Simulation summary

* gaseous GaCl2(NHtBu)⁻, doublet, anion of: (tert-butylamido)dichlorogallium: ωB97X-D3(BJ) length of the shortest bond between central Ga and ligand Cl 2.277 Å, maximum centre-to-ligand Ga–Cl distance 2.303 Å, Ga–N distance 1.897 Å, θ(Cl–Ga–Cl) 107 degrees, smallest chlorine–gallium–nitrogen angle 102 degrees, max. bond angle Cl-Ga-N 112 degrees
* gaseous GaCl3(OH2)⁻, doublet, in loosely held pieces, anion of: aquatrichlorogallium: ωB97X-D3(BJ) minimum Ga-Cl distance 2.239 Å, Ga–O distance 4.081 Å
* gaseous GaCl3(NH3)⁺, doublet, cation of: amminetrichlorogallium: ωB97X-D3(BJ) length of the shortest bond between central Ga and ligand Cl 2.079 Å, maximum centre-to-ligand Ga–Cl distance 2.219 Å, Ga–N distance 2.009 Å, smallest angle subtended at gallium by two bonded chlorine atoms 74 degrees, max. bond angle Cl-Ga-Cl 128 degrees, smallest chlorine–gallium–nitrogen angle 106 degrees
* gaseous GaCl3(SMe2)⁻, doublet, in loosely held pieces, anion of: trichloro(dimethyl sulfide)gallium: ωB97X-D3(BJ) minimum Ga-Cl distance 2.253 Å, Ga–S distance 5.311 Å
* gaseous GaCl2(OSiMe3), name: dichloro(trimethylsiloxo)gallium: ωB97X-D3(BJ) length of the shortest bond between central Ga and ligand Cl 2.110 Å, maximum centre-to-ligand Ga–Cl distance 2.121 Å, Ga–O distance 1.746 Å, θ(Cl–Ga–Cl) 119 degrees, smallest chlorine–gallium–oxygen angle 120 degrees, max. bond angle Cl-Ga-O 121 degrees